Calculated properties

r2SCAN+rVV10 predicts that Po2Sb2Se in R-3m has an interband ε2 (0.5 eV) of 8.8, an interband ε2 (0.75 eV) of 16, an interband ε2 (1 eV) of 30, an interband ε2 (1.25 eV) of 50, an interband ε2 (1.5 eV) of 51 and an interband ε2 (2 eV) of 60.

HSE06 hybrid DFT gives CCeI in C2/m a sizes of the largest moments within atomic spheres (Ce) of 0.94 μB.

r2SCAN meta-GGA gives GeTiTm in P4/nmm an interband ε2 (0.5 eV) of 20, an interband ε2 (0.75 eV) of 18, an interband ε2 (1 eV) of 18, an interband ε2 (1.25 eV) of 20, an interband ε2 (1.5 eV) of 20 and an interband ε2 (2 eV) of 17.

r2SCAN+rVV10 gives ClGdH2S2 in P21/m a hole mass (along b) of 0.57 m_e, a hole mass (at 8° from [10−1]) of 1.3 m_e and a hole mass (at 10° from [101]) of 2.2 m_e.

r2SCAN meta-GGA gives Tl2PbP2O7 in R32 an electron mass (in the ab plane) of 0.45 m_e.

r2SCAN+rVV10 gives La4BiTe2S in P2/m an interband ε2 (3 eV) of 7.1 and an interband ε2 (5 eV) of 8.1.

r2SCAN meta-GGA gives Ca2HfZrN4 in P2/m a formation energy of -1.8 eV per atom.

r2SCAN+rVV10 gives C6H4Au2Cl6N2S2 in C2/c an electrons per atom (filled shells, H 1s) of 0.6, a band centre from the valence band top (filled shells, H 1s) of -6.80 eV, an electrons per atom (filled shells, S 3p) of 3.6, a band centre from the valence band top (filled shells, S 3p) of -3.65 eV, an electrons per atom (filled shells, Cl 3p) of 5.4 and a band centre from the valence band top (filled shells, Cl 3p) of -1.86 eV.

r2SCAN+U predicts that CaLaAgFeO6 in Pc has a field gradient Vzz (La) of 7.82 ×10²¹ V/m², a field gradient's asymmetry (La) of 0.53, a quadrupole coupling size (La) of 39.0 MHz, a highest NQR line (La) of 8.11 MHz, a field gradient Vzz (Fe) of -8.42 ×10²¹ V/m² and a field gradient's asymmetry (Fe) of 0.39.

r2SCAN+U predicts that O12Pu3Rb5 in P-62m has a site moments (Pu) of 1.66 μB.

r2SCAN meta-GGA gives MgNaO7P2Rb in Cmc21 a mean Bader basin volume (Rb) of 27.9 Å³, a mean Bader basin volume (Na) of 9.4 Å³, a mean Bader basin volume (Mg) of 5.0 Å³, a mean Bader basin volume (P) of 2.9 Å³ and a mean Bader basin volume (O) of 18.2 Å³.

r2SCAN meta-GGA gives AlHf2Zr in P4/mmm a plasma frequency of 3.66 eV, a rms Fermi velocity of 3.74 ×10⁵ m/s, a resistivity times mean free path of 14.2 ×10⁻¹⁶ Ω m², a lowest plasma frequency of 3.58 eV, a highest plasma frequency of 3.83 eV and a resistivity times mean free path along best axis of 13.0 ×10⁻¹⁶ Ω m².